First-principles data

With MACE-MPA-0 (machine-learned potential), we obtain for Y$_{2}$CSe in No. 166 an elastic constant C44 of 71.97 GPa. Calculations on Ga$_{5}$P$_{2}$As$_{2}$Sb in No. 160 with PET-MAD-S 1.6+D3(BJ) (machine-learned potential) yield an elastic constant C44 of 36.32 GPa, a Poisson's ratio (Hill average) of 0.248, a Vickers hardness (empirical estimate) of 6.119 GPa, a longitudinal speed of sound in a polycrystal of 4.904 km/s, a transverse speed of sound in a polycrystal of 2.838 km/s and an elastic Debye temperature of 332.1 K. Calculations on HfZrSiGeO$_{8}$ in No. 119 with SevenNet-l3i5 (machine-learned potential) yield an elastic constant C44 of 83.89 GPa, a highest zone-centre vibration of the computed cell of 944.8 cm⁻¹, an energy of mixing from HfZrSi2O8 and HfZrGe2O8 in the I-4m2 structure of 3.719 meV/atom, a Poisson's ratio (Hill average) of 0.312, a longitudinal speed of sound in a polycrystal of 7.369 km/s and a transverse speed of sound in a polycrystal of 3.849 km/s. With DFT-r2SCAN, we obtain for LaSi$_{2}$NbO$_{8}$ in No. 119 an elastic constant C44 of 56.07 GPa, a Poisson's ratio (Hill average) of 0.336, a longitudinal speed of sound in a polycrystal of 7.610 km/s, a transverse speed of sound in a polycrystal of 3.782 km/s and an elastic Debye temperature of 554.2 K. With PET-OMat-S (machine-learned potential), we obtain for Sc$_{4}$InN$_{5}$ in No. 87 an elastic constant C44 of 143.9 GPa, a Poisson's ratio (Hill average) of 0.215, a longitudinal speed of sound in a polycrystal of 8.336 km/s, a transverse speed of sound in a polycrystal of 5.024 km/s and an elastic Debye temperature of 725.9 K. Calculations on MnIrGe$_{2}$ in No. 191 with MACE-MPA-0 (machine-learned potential) yield an elastic constant C44 of 52.27 GPa, a highest zone-centre vibration of the computed cell of 245.6 cm⁻¹, a Poisson's ratio (Hill average) of 0.285, a longitudinal speed of sound in a polycrystal of 4.758 km/s, a transverse speed of sound in a polycrystal of 2.611 km/s and an elastic Debye temperature of 342.0 K. Calculations on Hf$_{2}$CrN$_{3}$ in No. 164 with PET-OMat-S (machine-learned potential) yield an elastic constant C44 of 167.6 GPa and a Poisson's ratio (Hill average) of 0.257. Calculations on Ga$_{4}$AlP$_{5}$ in No. 160 with PET-MAD-S 1.6+D3(BJ) (machine-learned potential) yield an elastic constant C44 of 43.42 GPa, a Poisson's ratio (Hill average) of 0.247, a Vickers hardness (empirical estimate) of 7.498 GPa, a longitudinal speed of sound in a polycrystal of 6.217 km/s, a transverse speed of sound in a polycrystal of 3.602 km/s and an elastic Debye temperature of 438.5 K.